First-principles data

* clean Ru(0001), reaction triazole → C2H3N3* (with its ring open; triazole = 1,2,4-triazole), surface cell area 1.01 nm²: r2SCAN+rVV10 (remark: not checked against measurements) reaction energy (from the separated reactants to the adsorbed products, with the surface annealed) -3.34 eV